Simulation summary

crystal; space group; case; functional; result
lanthanum fluoride sulfide (LaSF); #62; -; r2SCAN; "lattice constant a 6.931 Å; lattice constant b 4.215 Å; lattice constant c 9.293 Å"
zinc-blende ZnS; F-43m; Pd substituting for Zn, 1 in 16; r2SCAN; substitution energy 2.9 eV
TiCu2; Cmcm; (100) surface, 11.8 Å film; HSE06; work function 4.9 eV
Pt4RhV3; #38; -; r2SCAN; "density of states within about 0.4 eV of the Fermi level 0.956 states/eV per atom; energy of mixing from V3Rh5 and V3Pt5 in the Amm2 structure -38.26 meV/atom"
Al6Fe6Cu3Mn; #5; -; MACE-MPA-0 (machine-learned potential); formation energy -0.2 eV per atom
Al3RuSc2; #194; -; LDA; density of states within about 0.4 eV of the Fermi level 0.658 states/eV per atom
ZnCdMg2Se4(010); #8; 10.4 Å thick film; PBEsol; ionization energy 6.0 eV
RhTaBaO6(11-20); #149; 7.9 Å thick film; HSE06; calculated band gap 1.4 eV
Au3LaSr(001); #63; 6.9 Å thick film; HSE06; work function 3.1 eV
InAgAu(110); #107; 15.2 Å thick film; r2SCAN; surface energy 0.5 J/m²
Ag3Au2La4(10-10); #164; 8.8 Å thick film; r2SCAN; surface energy 0.9 J/m²
IrCo3Rh4Mn4Si4; #215; -; r2SCAN; volume 12 Å³ per atom